SrBiFeTiO₆ in R3, no. 146 by r2SCAN+U, with HSE06's ε∞ -> static k value 40.4
SrW₂O₆ in Pbcn, no. 60 by r2SCAN+U -> formation energy from the elements -2.48 eV atom⁻¹
TiAl7 in P4/mmm by r2SCAN -> bulk modulus B 103 GPa
MgBeP2S6 in P-31c by HSE06+D3 -> net magnetization 0.00 μB per atom
Hf2ZnGe2As2 in P-4m2 by r2SCAN (remark: with spin-orbit coupling) -> energy above the convex hull of competing phases 41 meV/atom
K₂CdGeSe₄ in Pca2₁, no. 29 by r2SCAN+rVV10 -> G-modulus 11 GPa, modulus of elasticity in tension 28 GPa
Fe₅NiB₂ in Amm2, no. 38 by r2SCAN -> largest site-resolved magnetic moment 3.01 μ_B, saturation magnetization 2.00 T, unsigned degree of spin polarisation at EF 53 %, energy advantage of parallel spin alignment over the best alternative arrangement 13.3 meV per magnetic atom
ScSeS in P1̄, no. 2 by Boltzmann equation in the hybrid HSE06 -> relative weight of the Wigner coherence term in κ_lat at 300 K (BTE with the HSE06 hybrid functional) 6.49 %, κL anisotropy (max/min) at 300 K from the HSE06 phonon BTE 1.62, smallest principal value of the HSE06 BTE lattice thermal conductivity tensor at 300 K 1.96 W/(m·K), average fractional linewidth Γ/ω at T = 300 K from the HSE06 phonon BTE 2.75 %, directionally averaged HSE06 κL at 300 K 2.7 W/(m·K)
Rb₇GaP₈O₂₄ in P1, no. 1 by r2SCAN+rVV10 -> computed energy band gap 4.87 eV
NiSi₂ in Fm3̄m, no. 225, spin-orbit: if heavy by r2SCAN -> logarithmically averaged phonon energy ħω_log 20.2 meV, λ × mean-squared phonon energy from r2SCAN (SOC correction included, if any) 209 meV²
Cu₄Ga₃Ge in R3, no. 146 by r2SCAN -> G-modulus 20 GPa, modulus of elasticity in tension 56 GPa
Cr₂P₂O₇ in C2/c, no. 15 by PBEsol+U -> static k value 6.6
Pd₄Cu₃H₃ in I4mm, no. 107 by r2SCAN+rVV10 -> bulk modulus B 178 GPa
ordered Sn₀.₃Ge₀.₅Si₀.₂O₂ in Cmm2, no. 35 by HSEsol -> volume per atom 9.5 Å3/atom
GaSnSbO₆ in P4₂nm, no. 102, temperature: 300, bands: hse06, carriers: electrons, doping: 19 by strained cells' stresses (r2SCAN) -> longitudinal modulus CL as entered in AMSET 355 GPa
ordered K₀.₅Na₀.₅MgHF₂ in Immm, no. 71 by PBE0 -> formation energy from the elements -2.33 eV atom⁻¹